Calculations on the dissociation of adsorbed MoCl$_5$ into adsorbed MoCl$_4$ and Cl on H-precovered Mo(321) (10.8 H atoms per nm²) (supercell area of 1.11 nm²) with rev-vdW-DF2 (remark: this method missed its lab check on clean surfaces' barriers; the saddle has no imaginary mode on a rigid slab; the layer rearranges into a higher form than its reference, and a lower one may exist; any barrier to entering the layer is left out; further bonds break past the saddle) yield a transition-state energy relative to the gas-phase reactant of -5.18 eV. With r2SCAN+rVV10//rev-vdW-DF2, we obtain for CH$_3$CH(CH$_3$)OH(ads) → CH$_3$CH(CH$_2$)OH(ads) + H(ads) on Ru(0001) with 1.3 nm⁻² of preadsorbed hexafluoroacetylacetonate (1.59 nm² cell, hfac: hexafluoroacetylacetonate) (remark: the same calculation in rev-vdW-DF2 missed its lab check on clean surfaces' barriers; any barrier to entering the layer is left out) a transition-state energy relative to the gas-phase reactant of -0.98 eV. With rev-vdW-DF2, we obtain for the reaction Ni(iPr-dad)2* → Ni(CH3CH(CH3)NCHCHNC(CH3)CH3)(iPr-dad)* + H* on Ni/Si-terminated NiSi(111) precovered with 3.9 I per nm² (1.54 nm² cell, iPr-dad: 1,4-diisopropyl-1,4-diazabutadiene) (remark: this method missed its lab check on clean surfaces' barriers; any barrier to entering the layer is left out) a transition-state energy relative to the gas-phase reactant of -0.62 eV. With RPBE//rev-vdW-DF2, we obtain for the reaction AlH3(N(CH3)3)* → AlH2(N(CH3)3)* + H* on Al-terminated Al3Ta(110) precovered with 5.7 I per nm² (supercell area of 1.4 nm²) (remark: the layer rearranges into a higher form than its reference, and a lower one may exist; any barrier to entering the layer is left out) a transition-state energy relative to the gas-phase reactant of 0.10 eV. Calculations on SiH$_3$CH$_3$* dissociation into SiH$_2$CH$_3$* and H* on the Si-terminated (112) surface of tetragonal MoSi$_2$ with 16.9 preadsorbed F atoms per nm² (supercell area of 1.24 nm²) with r2SCAN+rVV10//rev-vdW-DF2 (remark: the same calculation in rev-vdW-DF2 missed its lab check on clean surfaces' barriers; the layer has a lower arrangement that the search missed; the surface itself rearranges; the layer rearranges into a higher form than its reference, and a lower one may exist; may include a further rebuilding of the surface; only an estimate, as no saddle converged) yield a transition-state energy relative to the gas-phase reactant of 1.23 eV. With r2SCAN+rVV10//rev-vdW-DF2, we obtain for the reaction Rh(cod)(Cp)* → Rh(cod)* + (Cp)* on Rh(111) precovered with 7.6 CO per nm² (1.57 nm² cell, cod: 1,5-cyclooctadiene) (remark: the same calculation in rev-vdW-DF2 missed its lab check on clean surfaces' barriers; the path may rise further; any barrier to entering the layer is left out; only an estimate, as no saddle converged; the slab's lower magnetic state isn't used) a transition-state energy relative to the gas-phase reactant of -2.59 eV. Calculations on the reaction Ni(tmeda)Cl2* → NiCl2* + tmeda* on Al/Ni-terminated NiAl(110) precovered with 6.1 Cl per nm² (1.64 nm² cell, tmeda: tetramethylethylenediamine) with rev-vdW-DF2 (remark: this method missed its lab check on clean surfaces' barriers; the barrier may be too high, as the path starts above the reactants' lowest state; the search may have missed a lower arrangement of the layer; the path may rise further; any barrier to entering the layer is left out; only an estimate, as no saddle converged) yield a transition-state energy relative to the gas-phase reactant of -1.12 eV. With optB88-vdW//rev-vdW-DF2, we obtain for the reaction CH4* → CH3* + H* on Si-terminated NbSi2(10-12) precovered with 15.6 Si per nm² (1.53 nm² cell) (remark: the same calculation in rev-vdW-DF2 missed its lab check on clean surfaces' barriers; the layer has a lower arrangement that the search missed; the layer is metastable) a transition-state energy relative to the gas-phase reactant of 1.76 eV and a difference in gas-referenced transition-state energy between the covered and clean surfaces (covered − clean) of 0.76 eV. With RPBE//rev-vdW-DF2, we obtain for the reaction AlH(CH3)2* → Al(CH3)2* + H* on Al-terminated γ-TiAl(110) precovered with 17.5 Al per nm² (1.37 nm² cell) a transition-state energy relative to the gas-phase reactant of -0.31 eV and a difference in gas-referenced transition-state energy between the covered and clean surfaces (covered − clean) of 0.50 eV. With RPBE//rev-vdW-DF2, we obtain for the reaction Si2Cl6* → 2 SiCl3* on Co/Si-terminated CoSi(100) precovered with 0.6 iPr-dad per nm² (1.56 nm² cell, iPr-dad: 1,4-diisopropyl-1,4-diazabutadiene) (remark: the saddle is mainly another motion than the bond's breaking; further bonds break past the saddle) a transition-state energy relative to the gas-phase reactant of 0.77 eV. With r2SCAN+rVV10//rev-vdW-DF2, we obtain for the reaction Ru(dmbd)(CO)3* → Ru(dmbd)(CO)2* + CO* on Al-terminated RuAl(100) precovered with 1.2 dmbd per nm² (1.61 nm² cell, dmbd: 2,3-dimethylbutadiene) (remark: the same calculation in rev-vdW-DF2 missed its lab check on clean surfaces' barriers; the barrier may be far too high, as the path may not begin at the reactant's lowest pose; the saddle has no imaginary mode on a rigid slab; any barrier to entering the layer is left out) a transition-state energy relative to the gas-phase reactant of -0.35 eV. With RPBE//rev-vdW-DF2, we obtain for the reaction Ir(C2H4)2(Cp)* → Ir(C2H4)2* + (Cp)* on Ir(111) precovered with 5.6 NH per nm² (supercell area of 1.61 nm²) (remark: counts from the reactant's rearranged layer; the search may have missed a lower arrangement of the layer; a lower path, on which other bonds change too, may exist; the saddle is mainly another motion than the bond's breaking) a transition-state energy relative to the gas-phase reactant of 2.63 eV. With rev-vdW-DF2, we obtain for the reaction SiHCl3* → SiCl3* + H* on Si-terminated MnP-type RhSi(011) (axes b < a < c) precovered with 3.8 CH2CHCH2 per nm² (supercell area of 1.58 nm²) (remark: this method missed its lab check on clean surfaces' barriers; the layer has a lower arrangement that the search missed; the layer rearranges into a higher form than its reference, and a lower one may exist; any barrier to entering the layer is left out; further bonds break past the saddle) a transition-state energy relative to the gas-phase reactant of 0.03 eV. Calculations on the Al(CH$_3$)$_2$Cl* → Al(CH$_3$)Cl* + CH$_3$* step on an Al-terminated θ-CuAl$_2$(001) slab carrying 2.2 co-adsorbed hfac per nm² (1.83 nm² cell, hfac: hexafluoroacetylacetonate) with RPBE//rev-vdW-DF2 (remark: the layer has a lower arrangement that the search missed; counts from the reactant's rearranged layer; the top may be too high, as its layer is in a higher form than the reactant's; the search may have missed a lower arrangement of the layer) yield a transition-state energy relative to the gas-phase reactant of 1.55 eV. Calculations on the reaction Ni(CH2CHCH2)(Cp)* → Ni(cyclo[CCHCHCHCH])(CH2CHCH2)* + H* on Ni-terminated δ-Ni2Si(100) (axes b < a < c) precovered with 1.9 CH2CHCH2 per nm² (supercell area of 1.05 nm²) with rev-vdW-DF2 (remark: this method missed its lab check on clean surfaces' barriers; the barrier may be too high, as the path starts above the reactants' lowest state) yield a transition-state energy relative to the gas-phase reactant of -0.81 eV. Calculations on the reaction SiHCl3* → SiCl3* + H* on Si-terminated CoSi2(111) precovered with 2.7 Me-amd per nm² (1.49 nm² cell, Me-amd: N,N'-dimethylacetamidinate) with RPBE//rev-vdW-DF2 (remark: the layer has a lower arrangement that the search missed; the barrier may be too low, as DFT didn't follow the whole path) yield a transition-state energy relative to the gas-phase reactant of 1.43 eV. Calculations on the reaction PtCl2(CO)2* → PtCl(CO)2* + Cl* on Si-terminated PtSi(011) (axes b < a < c) precovered with 3.8 CH3 per nm² (supercell area of 1.58 nm²) with rev-vdW-DF2 (remark: this method missed its lab check on clean surfaces' barriers; only an estimate, as no saddle converged; further bonds break past the saddle) yield a transition-state energy relative to the gas-phase reactant of -1.58 eV. With r2SCAN+rVV10//rev-vdW-DF2, we obtain for the reaction Ti(N(CH3)2)3(Cp)* → Ti(CH3NCH2)(N(CH3)2)2(Cp)* + H* on Si-terminated C54-TiSi2(111) precovered with 17.6 Ti per nm² (supercell area of 1.82 nm²) (remark: the same calculation in rev-vdW-DF2 missed its lab check on clean surfaces' barriers; the program warned about an electronic state) a transition-state energy relative to the gas-phase reactant of -3.32 eV. Calculations on SiHCl$_3$* → SiCl$_3$* + H* on Cl-precovered, Si-terminated NiSi$_2$(111) (8.7 Cl/nm²) (supercell area of 1.15 nm²) with rev-vdW-DF2 (remark: this method missed its lab check on clean surfaces' barriers; the barrier may be too high, as the path starts above the reactants' lowest state; the surface itself rearranges; the layer rearranges into a higher form than its reference, and a lower one may exist) yield a transition-state energy relative to the gas-phase reactant of 2.31 eV. Calculations on WOF$_4$* dissociation to WOF$_3$* + F* over Si-precovered, Si-terminated tetragonal WSi$_2$(112) (14.5 adatoms/nm²) (supercell area of 1.24 nm²) with r2SCAN+rVV10//rev-vdW-DF2 (remark: the same calculation in rev-vdW-DF2 missed its lab check on clean surfaces' barriers; the search may have missed a lower arrangement of the layer) yield a transition-state energy relative to the gas-phase reactant of -0.46 eV. With r2SCAN+rVV10//rev-vdW-DF2, we obtain for the surface reaction IrCl(CO)$_3$(ads) → Ir(CO)$_3$(ads) + Cl(ads) on Al/Ir-terminated IrAl(110) with 15.6 Ir adatoms per nm² (supercell area of 1.02 nm²) (remark: the same calculation in rev-vdW-DF2 missed its lab check on clean surfaces' barriers) a transition-state energy relative to the gas-phase reactant of -4.49 eV. With optB88-vdW//rev-vdW-DF2, we obtain for the reaction SiCl3OH* → SiCl2OH* + Cl* on Si-terminated Mo3Si(110) precovered with 11.8 O per nm² (1.35 nm² cell) (remark: the same calculation in rev-vdW-DF2 missed its lab check on clean surfaces' barriers; the layer has a lower arrangement that the search missed; the surface itself rearranges) a transition-state energy relative to the gas-phase reactant of 0.14 eV.